Calculated properties

1. hydroxylated α-Al2O3(0001) surface with 15.3 bridging OH groups per nm², C atom (in C3H7AlO; bonded to H, O and 2 C) of the adsorbed product of the step O-H* + O-AlMe(OiPr)* → (O)2Al(OiPr)* + CH4 (earlier: AlMe2(OiPr) monomer binds at O-H and loses Me as CH4), adsorption density 0.73 nm⁻²: r²SCAN ΔSCF on r²SCAN+rVV10 geometries (remark: its lab check passed, but had no case like this; the product may have lower forms) binding energy E_b of the carbon 1s level with respect to the vacuum level of the surface without adsorbates (calibrated to one measured line) 290.74 eV
2. Cu(111)-adsorbed BH2N(C(CH3)(NCH3))(CH3): rev-vdW-DF2 change in zero-point energy upon adsorption 0.01 eV, net QTAIM charge on the adsorbate -0.29 e, ΔΦ upon adsorption (1 adsorbate per 0.9 nm²) -1.55 eV, highest unscaled harmonic adsorbate frequency ω_max 3085 cm-1